Simulation summary

| Compound | Theory | Remark | log₁₀(k_1/s⁻¹), forward step, per site with θ = 1 for each adsorbed reactant, T = 200 °C | log₁₀(k_1/s⁻¹), forward step, per site with θ = 1 for each adsorbed reactant, T = 300 °C | log₁₀(k_1/s⁻¹), forward step, per site with θ = 1 for each adsorbed reactant, T = 400 °C | lg(k_rev/s⁻¹) at 300 °C, site-normalised, unit coverages |
|---|---|---|---|---|---|---|
| surface reaction MoO(OH)Br2(ads) + H(ads) → MoOBr2(ads) + H2O(ads) on Mo/N-terminated β-Mo2N(001) | harmonic transition-state theory on rev-vdW-DF2 | this method missed its lab check on barriers; the saddle is only one stage's, and another may be higher; DFT didn't follow the whole path | -7.4 | -3.8 | -1.2 | 9.5 |